Computed values

Q: What does HSE06@PBE give for a freestanding sheet of HfSSe (+3.2% uniaxial strain along a shortest lattice vector, other dimensions held) (remark: doubtful)?
A: The electron affinity χ is 4.5 eV.

Q: What does rev-vdW-DF2 give for a freestanding sheet of GeSc2Se2Te2 (remark: doubtful)?
A: The electron affinity χ is 5.2 eV.